DFT results

HSE06 run on Ba4Cu4Co2O4Se3S (Amm2, No. 38) (remark: doubtful: it includes the strain energy of another functional's geometry) finished: energy of mixing ΔE_mix (reference states: Ba2Cu2CoO2S2 and Ba2Cu2CoO2Se2, both in space group I4/mmm) = 11.49 meV/atom